Simulation summary

Formula, Symmetry, Case, Theory, Remark, Result
NbMo, P4/nmm, "(100) facet, 6.8 Å thin film", r2SCAN meta-GGA, -, surface energy per unit area 2.8 J m-2
Pt5Ni3Si8, Pm, "Ru-on-Ni substitution (site 1 of 3), 1 in every 6 substituted", DFT (PBEsol), -, substitution energy -0.4 eV
K2BaSnI6, R3, "Cs substituting for K (site 1 of 2), 1 in 6", MACE-MPA-0 (machine-learned potential), -, substitution energy -0.1 eV
YAg5Al7, C2, -, r2SCAN+SOC, -, mean density of states in a window of roughly ±0.4 eV centred on EF 0.240 states/eV per atom
Hf2ZrPd4Si4, C2/m, "neutral Pd self-interstitial, 33-atom cell, μi = μi(pure element)", WC, doubtful: it includes the strain energy of another functional's geometry, energy of formation 2.2 eV
FeRhPd, P4/nmm, "(100) facet, 4.0 Å thin film", DFT (PBEsol), -, surface energy per unit area 2.4 J m-2
ScNb2Rh9, P4/mmm, -, HSE06 hybrid DFT, -, mean density of states in a window of roughly ±0.4 eV centred on EF 0.501 states/eV per atom
LiGaSi2O6, C2/c, "(001) facet, 7.4 Å thin film", r2SCAN+D4, -, surface energy per unit area 1.7 J m-2
TiMoS2Te2, P-6m2, "neutral Te-on-Ti antisite, 24-atom cell", DFT-LDA, -, mean density of states in a window of roughly ±0.4 eV centred on EF 0.476 states/eV per atom; total spin magnetic moment of the cell 0.000 Bohr magnetons; highest spin moment of any atom 0.000 Bohr magnetons
CaPtAl, Pbcm, "neutral Pt on the Ca site, 24-atom supercell", HSE12, -, mean density of states in a window of roughly ±0.4 eV centred on EF 0.327 states/eV per atom
VIr5, Cmmm, "(100) surface, 5.7 Å film", HSE06 hybrid DFT, -, mean density of states in a window of roughly ±0.2 eV centred on EF 0.870 states/eV per atom
TaNb4Ge3, I4/mcm, -, HSE06 hybrid DFT, doubtful: it includes the strain energy of another functional's geometry, enthalpy of formation -0.6 eV per atom
TiCuAl, P-6m2, "(11-20) surface, 10.5 Å film", r2SCAN meta-GGA, -, calculated energy band gap 0.0 eV
Sc2MoMn, P4mm, "(110) facet, 8.5 Å thin film", HISS, -, mean density of states in a window of roughly ±0.2 eV centred on EF 0.327 states/eV per atom
HfFe4Ni, F-43m, -, HSE06 hybrid DFT, -, magnetization M 1.8 μB per atom
MgV2O2F8, C2/m, "nanosheet, 2-layer", HSE06+D3(BJ), -, ionisation energy 11.2 eV